With r2SCAN+rVV10//rev-vdW-DF2, we obtain for the reaction SiHF3* → SiF3* + H* on Ir(211) (remark: not checked against measurements) a surface reaction energy ΔE, each adsorbate in its own cell of -2.12 eV.
Calculations on the reaction N-H* + SiMe2(NMe2)2 → N-SiMe2(NMe2)* + HNMe2 (SiMe2(NMe2)2 = bis(dimethylamino)dimethylsilane) on AlN(0001) with 3/4 ML NH2 and 1/4 ML NH3 on the top-layer Al atoms (cell footprint 1.00 nm²) with rev-vdW-DF2//r2SCAN+rVV10 (remark: not checked against measurements; includes a surface proton's move; the polar slab has an unscreened field) yield a reaction energy from the separated reactants to the adsorbed products of 0.45 eV, an E(separated products) − E(separated reactants) of 0.91 eV and a by-product desorption energy of 0.47 eV.
With r2SCAN+rVV10, we obtain for the reaction [C6H6N]* + HfCp(NMe2)3 → NMe2* + [C6H6N]Hf(C5H5)(NMe2)2 (HfCp(NMe2)3 = (cyclopentadienyl)tris(dimethylamido)hafnium) at a full inhibitor layer of aniline (bound by aniline → C6H6N* + ½ H2; 5.4 per nm²), less one molecule per cell, on clean (111) surface of copper (cell footprint 1.48 nm²) (remark: not checked against measurements; a surface atom is drawn up, over an unknown barrier) a reaction energy from the separated reactants to the adsorbed products of 0.67 eV and an E(separated products) − E(separated reactants) of 1.48 eV.
Calculations on the reaction CH2NH2* → CHNH2* + H* on Rh(111) with rev-vdW-DF2 (remark: not checked against measurements) yield a surface reaction energy ΔE, each adsorbate in its own cell of -0.10 eV.
With optB88-vdW//rev-vdW-DF2, we obtain for MoOCl3* → MoOCl2* + Cl* on the Si-terminated Mo3Si(110) surface (remark: this method puts whole depositions too far uphill) a surface reaction energy ΔE, each adsorbate in its own cell of -0.19 eV.
Calculations on CH3CH2OH(ad) → CH3CHOH(ad) + H(ad) on EtCp/Ru(0001) (EtCp precoverage 1.9 × 10¹⁴ cm⁻²) (1.59 nm² of surface per periodic cell) with rev-vdW-DF2 (remark: not checked against measurements) yield a surface reaction energy ΔE, each adsorbate in its own cell of -0.22 eV.
With optB88-vdW//r2SCAN+rVV10, we obtain for the reaction SiMe(NMe2)3 → SiMe(NMe2)2* + NMe2* (SiMe(NMe2)3 = tris(dimethylamino)(methyl)silane) on pristine TiN(100) (cell footprint 1.16 nm²) (remark: not checked against measurements) a reaction energy from the separated reactants to the adsorbed products of -1.16 eV.
With rev-vdW-DF2//r2SCAN+rVV10, we obtain for the reaction Hthd → thd* + H* (by O-H scission, opening one of the surface's Si-N bonds; Hthd = 2,2,6,6-tetramethyl-3,5-heptanedione (enol)) on amorphous Si3N4 surface with 4.3 NH2 nm⁻² and 4.3 NH nm⁻² (cell footprint 2.33 nm²) (remark: not checked against measurements; its edge-sharing tetrahedra may be unusually reactive; one patch of a glass that a learned potential made; the slab has a lower form) a reaction energy from the separated reactants to the adsorbed products of -0.40 eV.
With rev-vdW-DF2, we obtain for the dissociation of Al(acac)(CH3)* into Al(CH3)* and acac* on Al/Ir-terminated IrAl(110) (acac: acetylacetonate) (remark: this method puts whole depositions too far uphill) a surface reaction energy ΔE, each adsorbate in its own cell of 0.83 eV.
With RPBE//rev-vdW-DF2, we obtain for the reaction Ni(Me-amd)* → Ni* + Me-amd* on Al/Ni-terminated NiAl(110) (Me-amd: N,N'-dimethylacetamidinate) (remark: this method puts whole depositions too far uphill) a surface reaction energy ΔE, each adsorbate in its own cell of 0.38 eV.
With ωB97M-V//r2SCAN+rVV10, we obtain for the etch step HCl(g) → Cl (on 1 Hf) + H (on 1 O) (HCl splitting its H-Cl bond, starting over Hf and O) on fluorinated monoclinic HfO2(001), with 7.6 bridging F per nm² (simulation cell with a 1.06 nm² cross-section parallel to the surface) (remark: not checked against measurements; the surface is metastable, as it has a lower form) a reaction energy with the separated reactants as the zero of energy of -1.47 eV.
Calculations on the dissociation AlH(acac)* → AlH* + acac* on the Al/Co-terminated CoAl(110) surface (acac: acetylacetonate) with optB88-vdW//rev-vdW-DF2 (remark: this method puts whole depositions too far uphill) yield a surface reaction energy ΔE, each adsorbate in its own cell of 1.16 eV.
With optB88-vdW//r2SCAN+rVV10, we obtain for the reaction SiMe2(nOct)(NMe2) → SiMe2(nOct)* + NMe2* (SiMe2(nOct)(NMe2) = (dimethylamino)dimethyl(octyl)silane) on bare Mo(110) (1.54 nm² cell) (remark: not checked against measurements) a reaction energy from the separated reactants to the adsorbed products, with the surface annealed of -2.45 eV.
With RPBE//rev-vdW-DF2, we obtain for the surface reaction CH2CHC* → CHCHC* + H* on the Si-terminated PtSi(011) surface (axes b < a < c) (remark: not checked against measurements) a surface reaction energy ΔE, each adsorbate in its own cell of 0.59 eV.
Calculations on the reaction O-H* + Hf(NEtMe)4 → O-Hf(NEtMe)3* + HNEtMe (Hf(NEtMe)4 = tetrakis(ethylmethylamido)hafnium) at a full inhibitor layer of trimethoxy(propyl)silane (bound by Si(nPr)(OMe)3 + H* → SiC5H13O2* + CH4O; 2.8 per nm²), less one molecule per cell, on amorphous SiO2 surface bearing 4.1 OH groups per nm² (cell footprint 1.45 nm²) with ωB97M-V//r2SCAN+rVV10 (remark: not checked against measurements; one patch of a glass that a learned potential made; the slab has a lower form) yield a reaction energy from the separated reactants to the adsorbed products of -1.92 eV and an E(separated products) − E(separated reactants) of -0.93 eV.
With rev-vdW-DF2, we obtain for CHCHC* dissociation to CCHC* and H* on C54-phase TiSi2(131) with mixed Si/Ti termination (indexed with a < b < c) (remark: not checked against measurements) a surface reaction energy ΔE, each adsorbate in its own cell of 0.26 eV.